Simulation summary

According to r²SCAN+rVV10, monoclinic NaCaTmS3 (No. 12) (temperature: 300) has a maximum directional lattice thermal conductivity at 300 K from the Boltzmann transport equation with r2SCAN of 4.57 W/(m K), an isotopically pure average lattice thermal conductivity at 300 K (r2SCAN, BTE) of 4.10 W/(m K), a four-phonon (4ph) share of scattering among the phonons responsible for heat transport at 300 K from the Peierls–Boltzmann equation in r2SCAN of 7.2 %, a r2SCAN BTE mean free path Λ_50 at 50% thermal conductivity accumulation at 300 K of 50.4 nm, a lattice thermal conductivity along the a axis at 300 K from the Boltzmann transport equation with r2SCAN of 4.53 W/(m K) and a r2SCAN lattice thermal conductivity κ_L in the b direction at 300 K from the phonon Boltzmann equation of 4.34 W/(m K).
According to r2SCAN, SnGe2O6 (P-31m) (temperature: 300) has a maximum directional lattice thermal conductivity at 300 K from the Boltzmann transport equation with r2SCAN of 30.96 W/(m K), an isotopically pure average lattice thermal conductivity at 300 K (r2SCAN, BTE) of 31.76 W/(m K), a four-phonon (4ph) share of scattering among the phonons responsible for heat transport at 300 K from the Peierls–Boltzmann equation in r2SCAN of 1.9 %, a r2SCAN BTE mean free path Λ_50 at 50% thermal conductivity accumulation at 300 K of 106.0 nm, a lattice thermal conductivity along the a axis at 300 K from the Boltzmann transport equation with r2SCAN of 30.31 W/(m K) and a r2SCAN lattice thermal conductivity κ_L in the b direction at 300 K from the phonon Boltzmann equation of 30.31 W/(m K).
At the r2SCAN level, BaSr3Zn4Sn19 (R3m) (temperature: 300) shows a maximum directional lattice thermal conductivity at 300 K from the Boltzmann transport equation with r2SCAN of 0.30 W/(m K), an isotopically pure average lattice thermal conductivity at 300 K (r2SCAN, BTE) of 0.29 W/(m K), a four-phonon (4ph) share of scattering among the phonons responsible for heat transport at 300 K from the Peierls–Boltzmann equation in r2SCAN of 30.0 %, a r2SCAN BTE mean free path Λ_50 at 50% thermal conductivity accumulation at 300 K of 2.8 nm, a lattice thermal conductivity along the a axis at 300 K from the Boltzmann transport equation with r2SCAN of 0.28 W/(m K) and a r2SCAN lattice thermal conductivity κ_L in the b direction at 300 K from the phonon Boltzmann equation of 0.28 W/(m K).
At the r2SCAN level, monoclinic Ag2PtO3 (No. 8) (temperature: 300) shows a maximum directional lattice thermal conductivity at 300 K from the Boltzmann transport equation with r2SCAN of 3.50 W/(m K), an isotopically pure average lattice thermal conductivity at 300 K (r2SCAN, BTE) of 2.92 W/(m K), a four-phonon (4ph) share of scattering among the phonons responsible for heat transport at 300 K from the Peierls–Boltzmann equation in r2SCAN of 16.8 %, a r2SCAN BTE mean free path Λ_50 at 50% thermal conductivity accumulation at 300 K of 8.7 nm, a lattice thermal conductivity along the a axis at 300 K from the Boltzmann transport equation with r2SCAN of 2.80 W/(m K) and a r2SCAN lattice thermal conductivity κ_L in the b direction at 300 K from the phonon Boltzmann equation of 2.41 W/(m K).